Calculated properties

GGA-PBEsol run on MgZn3O4, film, in (100) orientation,, about 11 Å thick, with Cd for the outermost Zn finished: mean distance to the nearest neighbour = 2.092 Å, height between the outermost atoms = 9.272 Å, distance from a replaced site to the nearest atom of the rest of the film = 2.130 Å
WC run on Ti2Au2AlIn (space group Amm2, #38) (remark: doubtful: it includes the strain energy of another functional's geometry) finished: energy of mixing from TiAuAl and TiAuIn in the P63/mmc structure = 22.32 meV/atom
PET-OMat-S (machine-learned potential) run on AlB2-type VB2 (space group P6/mmm), Ru substituting for V, 1 in 8 finished: substitution energy = 2.9 eV
LDA run on SrTa4O11 (space group P6322) (remark: doubtful: it includes the strain energy of another functional's geometry) finished: formation energy = -3.4 eV per atom
HISS run on MoSSe (space group R3m, #160), atomically thin sheet, 2 layers finished: theoretical smallest direct gap = 2.147 eV, hole mass (harmonic mean over directions) = 0.948 m_e
GGA-PBEsol run on AuAsTe (space group Pnma, #62), neutral arsenic self-interstitial (As_i), 24-atom cell, from the pure elements finished: formation energy = 0.9 eV
Stillinger-Weber (force field) run on Cd2Hg2STe3 (space group R3m) finished: volume = 31 Å³ per atom
optPBE-vdW run on Ti2InN MAX phase, (11-20) surface, 7.6 Å film finished: density of states within about 0.2 eV of the Fermi level = 0.693 states/eV per atom